DFT results

GAM gives a P atom occupying a S lattice site (PS) in a sheet of niobium disulfide (1 in every 24 substituted) a density of states within about 0.4 eV of the Fermi level of 0.382 states/eV per atom. r2SCAN+SOC gives LaPrRh6B4 [P6/mmm] a density of states within about 0.4 eV of the Fermi level of 0.507 states/eV per atom, a largest spin moment on one atom of 1.908 μB and a largest orbital moment on one atom, in size of 0.421 μB. r2SCAN+SOC predicts that Zr5AlPb2 [C2/c] has a density of states within about 0.4 eV of the Fermi level of 0.884 states/eV per atom. r²SCAN predicts that a Fe atom occupying a Ru lattice site (FeRu) in RuIr3Co3 [P63/m] (1 in every 4 substituted) has a density of states within about 0.4 eV of the Fermi level of 1.057 states/eV per atom, a spin polarisation near the Fermi level of -4.75 % and a largest spin moment on one atom of 3.152 μB. r2SCAN+rVV10 predicts that a Fe atom occupying a Ni lattice site (FeNi) in δ-Al3Ni2 [P-3m1] (1 in every 18 substituted) has a density of states within about 0.4 eV of the Fermi level of 0.323 states/eV per atom. GGA-PBEsol predicts that a Zn atom occupying a Ga lattice site (ZnGa) (site 1 of 3) in Ga3Al5N7As [Cm] (1 in every 6 substituted) (remark: doubtful: the cell isn't fully relaxed) has a density of states within about 0.4 eV of the Fermi level of 0.025 states/eV per atom. r²SCAN gives Zn substituting for Ag in Y2CrAgC [P4/mmm] (1 in 6) a density of states within about 0.4 eV of the Fermi level of 0.398 states/eV per atom, a spin polarisation near the Fermi level of -5.61 %, a net spin moment of the cell of 15.32 μB and a largest spin moment on one atom of 2.514 μB. r2SCAN+rVV10+SOC gives a neutral Ga-on-Sc antisite (GaSc) in LaScNi2Ga2 [P-3m1] (supercell size: 24 atoms) a density of states within about 0.4 eV of the Fermi level of 0.658 states/eV per atom.